tetragonal La₂Ni₄SnSb₃ (No. 115) was studied in DFT-r2SCAN, where its atomic volume equals 20 Å³/atom. monoclinic Al₂Te₃ (aluminum telluride) (No. 9) was studied in DFT-r2SCAN, where its clamped-ion permittivity ε∞ computed with the r2SCAN functional equals 6.96. Within RPBE, the (100) facet of tetragonal Fe₃Co₄Al (No. 123) (remark: on the FeCo side of (100), next to Co and Fe) is found to have an E_ads(dissociated H₂O, adjacent fragments, RPBE) of -0.69 eV. A substitutional antimony impurity at the sulfur site (Sb_S) in tetragonal ordered Hg₀.₄Cd₀.₆Se₀.₂S₀.₈ (No. 119) was studied in the study of a defect (r²SCAN+rVV10, along one configuration coordinate), where its full width at half-maximum (FWHM) of the defect-related PL band at room temperature equals 0.23 eV and its Huang–Rhys parameter S of the defect center equals 9.9. Within r²SCAN+U, triclinic Fe₄(P₄O₁₃)(PO₄)(P₂O₇) (No. 2) is found to have a heat of formation of -2.2 eV per atom. tetragonal Zr₃Te (No. 82) was studied in r²SCAN+rVV10, where its ρ equals 7.32 g/cm3, its energy relative to competing phases equals -21 meV/atom, its cohesive energy equals 5.71 eV per atom and its electronic DOS g(EF) equals 0.70 per eV per atom. monoclinic Ga₁₀Si₂O₁₉ (No. 6) was studied in DFT-r2SCAN, where its net magnetic moment μ equals 0.0 μB/atom. Within DFT-r2SCAN, monoclinic TiNb₅C₅ (No. 12) is found to have an atomic volume of 12 Å³/atom. Within DFT (r²SCAN), K2Ni2TeO6 (C2/m) (start: r²SCAN) is found to have a starting DFT (r2SCAN) gap for G0W0 of 2.66 eV. Within DFT-r2SCAN, tetragonal PrIr₂Zn₉ (No. 141) is found to have a heat of formation of -0.3 eV per atom. Within DD-r²SCANH with spin-orbit coupling, orthorhombic Sc₂W₃O₁₂ (scandium tungstate) (No. 60) is found to have an Eg^dir − Eg (DD-r2SCANH) of 0.10 eV. tetragonal Li₃La₄Bi₈ (No. 115) was studied in r²SCAN+rVV10, where its heat of formation equals -0.9 eV per atom.